Computed values

Calculations on MgHgBr4 (space group R-3m) with r2SCAN+rVV10 yield a field gradient Vzz (Hg) of -1.77 ×10²¹ V/m² and a field gradient's asymmetry (Hg) of 0.00. With r²SCAN, we obtain for Pt$_2$V$_3$Ti$_3$ (space group R32) a field gradient Vzz (Pt) of 0.77 ×10²¹ V/m² and a field gradient's asymmetry (Pt) of 0.64. With r²SCAN, we obtain for Ir$_2$Ra$_3$H$_{12}$ (space group P$\bar{3}$m1) a field gradient Vzz (Ir) of -1.61 ×10²¹ V/m², a field gradient's asymmetry (Ir) of 0.00, a quadrupole coupling size (Ir) of 31.7 MHz and a highest NQR line (Ir) of 15.9 MHz. With r2SCAN + SOC, we obtain for Co5Si (space group P4/mmm) a magnetic anisotropy constant of 0.53 MJ/m³, a magnetic anisotropy energy of 0.042 meV per magnetic atom, a magnetic anisotropy field of 0.95 T, a magnetic hardness parameter of 0.59 and a bound on the energy product of 385 kJ/m³.